Computed values

Q: What does PBEsol give for CrCuBa2F8 [Fmmm] (biaxial ε_∥ = +1.5%, (100) plane) (remark: doubtful)?
A: The DOS near E_F (about ±0.4 eV) is 0.405 states/eV per atom and the spin polarisation in the vicinity of the Fermi level is 51.10 %.

Task: estimate the AM05 result for antiperovskite GaMn3C [Pm-3m] (magnetic moments reversed on every other (111) plane).
Answer: DOS near E_F (about ±0.4 eV) 0.898 states/eV per atom and maximum local spin moment 1.484 μ_B
Experiment gives GaMn3C (cubic perovskite type, Pm-3m) an ordered moment of 1.8 μB (for Mn, 4.2 K, antiferromagnetic state, neutron diffraction).

Q: What does LDA give for WReS4 [P-3m1] (at 6 GPa)?
A: The DOS near E_F (about ±0.4 eV) is 0.412 states/eV per atom.

Q: What does PW91 give for Au10SrBa [P6/mmm]?
A: The DOS near E_F (about ±0.4 eV) is 0.371 states/eV per atom.

Task: estimate the LDA result for In3NAsSb [P3m1] (biaxially strained by +1.6% in the (0001) plane, cell otherwise fixed).
Answer: DOS near E_F (about ±0.4 eV) 0.159 states/eV per atom

Q: What does r2SCAN give for Ti3ZrSi4 [P21/m] (uniaxial strain ε = +2.25% along [010]) (remark: doubtful: the average over energy may be far from the value at the Fermi level itself, and can even change the other way)?
A: The DOS near E_F (about ±0.4 eV) is 0.360 states/eV per atom.

Q: What does r2SCAN give for CoPd6Si [P4/mmm]?
A: The DOS near E_F (about ±0.4 eV) is 0.693 states/eV per atom and the maximum local spin moment is 2.321 μ_B.

Task: estimate the PBEsol result for Ni (nickel) (magnetic moments reversed on every other (111) plane) (remark: doubtful).
Answer: DOS near E_F (about ±0.4 eV) 2.081 states/eV per atom

Task: estimate the PBE result for VWO4 [P21/c] (biaxial ε_∥ = -1.6%, (010) plane).
Answer: DOS near E_F (about ±0.4 eV) 0.574 states/eV per atom, spin polarisation in the vicinity of the Fermi level 19.70 %, maximum local spin moment 1.671 μ_B, strain energy 3.589 meV atom⁻¹ and mean biaxial stress (tension positive) -2.768 GPa

Q: What does PBEsol give for Al3Zr10P3 [P-62m]?
A: The DOS near E_F (about ±0.4 eV) is 0.584 states/eV per atom.

Q: What does LDA give for Nb2SSe3 [P-3m1] (remark: doubtful)?
A: The DOS near E_F (about ±0.4 eV) is 0.704 states/eV per atom.

Task: estimate the PW91 result for TiSiTaC3 [C2221].
Answer: DOS near E_F (about ±0.4 eV) 0.401 states/eV per atom